Within r2SCAN+rVV10//rev-vdW-DF2, dissociation of adsorbed SiI3CH3 into SiI2CH3* and I* on Si-terminated Mo3Si(110) (remark: the same calculation in rev-vdW-DF2 missed its lab check) is found to have a transition-state energy relative to the adsorbed reactant of 0.14 eV and a transition-state energy relative to the gas-phase reactant of -1.95 eV.

monoclinic (P21/c) Hf0.5Zr0.5O2 where Al and Gd occupy 6.25% and 6.25% of the cation sites and compensating vacancies occupy 3.12% of the O sites (cell and ions relaxed to zero stress, single Hf14Zr14Al2Gd2O62 SQS cell) was studied in r2SCAN (remark: not checked against measurements; a more distorted form of the stress-free monoclinic phase is lower), where its average ion-clamped dielectric constant ε∞ equals 4.54.

gaseous Ga(allyl)2 (name: bis(allyl)gallium) was studied in binary-encounter-Bethe (BEB) theory on Hartree-Fock orbitals with an ωB97M-V threshold (remark: not checked against measurements), where its total EI cross section (8 eV) equals 0.242 Å², its total EI cross section (10 eV) equals 0.930 Å², its total EI cross section (12 eV) equals 1.93 Å², its total EI cross section (15 eV) equals 3.74 Å², its total EI cross section (20 eV) equals 7.53 Å² and its total EI cross section (30 eV) equals 13.0 Å².

the gas-phase reaction TiH(OEt)3 → Ti(OEt)2 + EtOH was studied in transition-state theory on CCSD(T)//PBE0-D3(BJ) (remark: not checked against measurements; the saddle lies below the separated products; the products need a change of spin), where its log10(k∞/s⁻¹) at 200 °C equals -12.5, its log10(k∞/s⁻¹) at 300 °C equals -7.8 and its log10(k∞/s⁻¹) at 400 °C equals -4.6.

the gas-phase reaction SiH3(nBu) → SiH2 + butane was studied in transition-state theory on r2SCAN-D4//PBE0-D3(BJ) (remark: not checked against measurements), where its log10(k∞/s⁻¹) at 200 °C equals -16.6, its log10(k∞/s⁻¹) at 300 °C equals -11.3 and its log10(k∞/s⁻¹) at 400 °C equals -7.6.

Within HSE06 on r2SCAN+rVV10 geometries, zinc blende Al0.67Sc0.33N with Lu on 8.33% of the cation sites (stress-free, one quasi-random Al28Sc16Lu4N48 cell) (remark: this method missed its lab check) is found to have a theoretical band gap (counting any defect levels) of 3.78 eV.

Within rev-vdW-DF2, AlH(CH3)(ads) → Al(CH3)(ads) + H(ads) on RhAl(110) with mixed Al/Rh termination (remark: this method puts whole depositions too far uphill; a bond is so stretched that an adsorbate may be little more than its pieces) is found to have a reaction energy at infinite separation of the adsorbed species of -0.08 eV.

Within rev-vdW-DF2 on r2SCAN+rVV10 geometries, one Ne atom in a-SiO2 with OH:Si = 1:6 (Si36O75H6 cell) (most stable site in a single supercell, center 3.27 Å from the nearest unperturbed host atom, shortest guest–host distance d(Ne–O) = 3.27 Å) (remark: not checked against measurements; the glass is a bond-switching model) is found to have an E_sol (vs. free gas, < 0 if bound) of -0.12 eV.

Within ωB97M-V//ωB97X-D3(BJ), the gas-phase ion-pair formation e⁻ + GaMe3(NCMe) → GaMe2(NCMe)⁺ + CH3⁻ + e⁻ (NCMe: acetonitrile) (remark: not checked against measurements) is found to have a thermochemical threshold at 0 K of 7.89 eV.

Within r2SCAN+rVV10 on rescaled r2SCAN geometries, P trapped at a vacancy of Sc in Al3Sc in Pm-3m (remark: not checked against measurements) is found to have a log10 of the vacancy-to-host-atom ratio at which half of the phosphorus is trapped at 100 °C of -19.5, a log10 of the vacancy-to-host-atom ratio at which half of the phosphorus is trapped at 400 °C of -11.1 and a log10 of the vacancy-to-host-atom ratio at which half of the phosphorus is trapped at 800 °C of -7.3.

Within a collision-limit estimate on CCSD(T)//PBE0-D3(BJ) with Lindemann falloff, the gas-phase reaction AlH2(hfac) → AlH(hfac) + H (hfac: hexafluoroacetylacetonate) (remark: not checked against measurements) is found to have a log10 of an upper bound on the rate constant in s⁻¹ at 300 °C, in 100 Pa of N2 of -8.0.

The reaction HF(g) → HF(surface, split or whole) on initially bare Si0.5Ge0.5(100), with buckled dimers (p(2×2)), after adsorbing 4.9 HF per nm² (periodic surface cell, 1.23 nm² in area) was studied in RPBE//r2SCAN+rVV10 (remark: r2SCAN+rVV10 missed its lab check on metals; a rebuilt layer, which a real surface needn't reach; one random arrangement of the alloy), where its average reaction energy from zero to this coverage equals -1.80 eV and its mean reaction energy between 3.3 nm⁻² and this coverage equals -1.28 eV.

clean NiAl(110) with adsorbed SiH3Cl (coverage 1.08 × 10¹⁴ cm⁻², molecular state) was studied in vdW-DF2 (remark: the same calculation in r2SCAN+rVV10 missed its lab check; partly dissociated, with a bond stretched by over 18%; at best metastable, as a reacted form is lower in r2SCAN+rVV10), where its adsorption energy E_ads (negative = exothermic) equals 0.11 eV.

EtCOOH adsorbed on β-Si3N4(0001) with 6.0 F and 6.0 NH per nm² (coverage 0.67 per nm², intact) was studied in HSE06-D3//r2SCAN+rVV10 (remark: not checked against measurements), where its adsorption energy E_ads (negative = exothermic) equals -0.72 eV.

Within HSE06 on r2SCAN geometries, an O atom (bonded to 4 In at 2.11 to 2.22 Å) in amorphous In-Ga oxide (In:Ga = 1:1) (defect-free, quenched sample 3) (remark: such values missed their lab check; a learned potential made the glass) is found to have a nuclear quadrupole coupling constant C_Q of ¹⁷O of 2.55 MHz.

Within r2SCAN-D4//ωB97X-D3(BJ), gaseous V(OH)3 (name: trihydroxovanadium) (remark: not checked against measurements) is found to have a vertical IE of 8.00 eV, an ionization energy (adiabatic) of 7.25 eV, a vertical EA of 0.26 eV, an electron affinity (adiabatic) of 0.76 eV and an anion VDE of 1.39 eV.

Within HSE06-D3(BJ)//r2SCAN+rVV10, the reaction O-H* + Ru(tmm)(CO)3 → O-Ru(CO)3(tmm·H)* (Ru(tmm)(CO)3 = tricarbonyl(trimethylenemethane)ruthenium) at a full inhibitor layer of (dimethylamino)trimethylsilane (bound by SiMe3(NMe2) + H* → SiC3H9* + C2H7N; 2.8 per nm²) on amorphous SiO2 with 4.1 OH per nm² (1.45 nm² cell) (remark: not checked against measurements; an unconfirmed saddle; one patch of a glass that a learned potential made; the slab has a lower form) is found to have a transition-state energy referenced to the reactants at infinite separation of 2.55 eV, a barrier height measured from the adsorbed state of 3.12 eV and an inhibitor-induced shift in transition-state energy (inhibited minus uninhibited surface, each at its best site) of 2.43 eV.

Interstitial Fe in zinc-blende AlAs in F-43m (neutral, 2 unpaired electrons, 1e20 defects/cm³) was studied in r2SCAN + T-matrix and Boltzmann transport (remark: this method missed its lab check; leaves out scattering by the defect's spin or reorientation), where its average rate of phonon scattering by defects at 0.5 THz equals 0.013 ns⁻¹, its average rate of phonon scattering by defects at 1 THz equals 0.25 ns⁻¹, its average rate of phonon scattering by defects at 1.5 THz equals 1.7 ns⁻¹, its average rate of phonon scattering by defects at 2 THz equals 8.3 ns⁻¹, its average rate of phonon scattering by defects at 3 THz equals 34 ns⁻¹ and its average rate of phonon scattering by defects at 4 THz equals 47 ns⁻¹.

Within PBEsol, Ru at the Cu(111)/TaN(0001) coincidence interface with N-terminated WC-type TaN (0.66 nm² of interface per solute atom, surface cell ratio 4:3, relative rotation 30°, residual TaN strain -0.6% / -0.6%) (remark: the same calculation in r2SCAN missed its lab check; an idealized interface, with no sites tried inside the TaN; the fracture surfaces are metastable) is found to have a Rice-Wang change in cleavage work per impurity atom (negative when embrittling), impurity left on the Cu side of the cleaved interface of 0.47 eV.

As on the B site (As_{B}) in zinc blende BAs (in the q = 0 charge state) was studied in r2SCAN (remark: such values missed their lab check, which had only other elements), where its B 1s core-electron binding energy shift ΔCEBE referenced to defect-free bulk (initial-state model, mean of 3 atoms at a distance of 3.4 Å from the defect centre) equals 0.11 eV, its boron 1s initial-state chemical shift in binding energy, referenced to the perfect lattice and averaged over the 6 atoms in the lower-valued of 2 distinct sets lying 3.5 Å from the centre of the defect equals 0.10 eV and its average initial-state B 1s core-level shift (CLS, binding-energy scale) from pristine bulk for 3 atoms in the shell 3.5 Å from the defect center, higher in value of the shell's 2 environments equals 0.18 eV.

Within r2SCAN, the Σ13 (510)[001] symmetric tilt grain boundary in bcc W (remark: not checked against measurements) is found to have a work of separation, W_sep of 5.96 J/m^2.

an MFM capacitor at V = 0 (film: Pca21 Hf0.5Zr0.5O2 (001), both electrodes: W (110)) (8 cation planes thick, ordered alloy, bcc W strained to fit the film, abrupt single-domain model, polarization counted from cubic fluorite, with Nb in place of all the outermost cations and 1/2 O added for each outermost cation at its top interface) was studied in RPBE on r2SCAN+rVV10 geometries (remark: not checked against measurements; such voltages were far off in lab checks, mostly with the wrong sign), where its built-in voltage (ΦBn,top − ΦBn,bottom)/q at D = 0 equals -0.09 V.

Within HSE06, S on the As site (S_{As}) in InAs (in the q = +1 charge state) is found to have a S–In distance to the 4 nearest In neighbors of 2.68 Å and a S–In stretching force constant for the 4 nearest In neighbors of 2.0 eV/Å².

The reaction Si-N + HF → Si-F + H-N of one molecule with one Si-N bond in a-SiCN:H with 39 at.% H (modeled as Si36N22C28H54) (at one 1.72 Å bond picked as typical, with the attacked Si bonded to 3 N and 1 C, and the leaving N to 1 H and 2 Si at angles of 118° and 128° to the bond, in the product) was studied in r2SCAN+rVV10 (remark: the glass is a bond-switching model), where its leaving-group distance d(Si–N_lg) at the attacked Si equals 3.96 Å, its Si(attacked)–F(molecule) distance equals 1.61 Å, its interatomic distance between the reacting molecule's F and the migrating H equals 3.45 Å and its distance between the leaving-group nitrogen and the transferring hydrogen equals 1.02 Å.